Simulation summary

Q: What does r2SCAN+rVV10 give for Ba₂CuAsO (space group No. 11)?
A: The VB1–VB2 splitting is 0.11 eV.

Q: What does r²SCAN give for LiLaPaN₃ (space group No. 63)?
A: The VB1–VB2 splitting is 0.00 eV.

Task: estimate the r2SCAN+rVV10 result for Ba₆AsP₂Cl₃ (space group No. 12).
Answer: VB1–VB2 splitting 0.00 eV

Q: What does r2SCAN+rVV10 give for Fr₃Ca₂I₂Br₅ (space group No. 139)?
A: The VB1–VB2 splitting is 0.00 eV.

Task: estimate the r²SCAN result for Na₂Nb₄O₇(SeO₃)₄ (space group No. 2).
Answer: VB1–VB2 splitting 0.03 eV

Task: estimate the r2SCAN+rVV10 result for Ba4CaSe5 (space group R-3m).
Answer: VB1–VB2 splitting 0.03 eV

Task: estimate the r2SCAN+rVV10 result for SrMg₂Br₆ (space group No. 162).
Answer: VB1–VB2 splitting 0.00 eV

Task: estimate the r2SCAN+rVV10 result for Li₂PdI₆ (space group No. 162).
Answer: VB1–VB2 splitting 0.00 eV